{"formula": "Ca4Bi2Te3Cl2", "sg": "P-3m1", "xc": "HSE06 with spin-orbit coupling", "bandgap calculated using HSE06 with SOC [eV]": 0.50, "HSE06 topological band gap [eV]": 0.50}
{"formula": "HgPdPt3S5", "sg": "C2", "xc": "r²SCAN+rVV10", "static dielectric constant κ": 15.0}
{"formula": "YNb4TcRu4", "sg": "P4/m", "xc": "DFT (r2SCAN)", "decomposition energy (negative if stable) [meV per atom]": 42, "Fermi-level density of states [per eV per atom]": 0.65}
{"formula": "SnF3", "sg": "R-3", "xc": "DFT (r2SCAN)", "ε_∞": 2.62, "frequency of the softest optical mode at the Brillouin-zone center [1/cm]": 85, "maximum phonon frequency ω_max at Γ (with NAC) [1/cm]": 592, "mean polar phonon frequency [1/cm]": 116}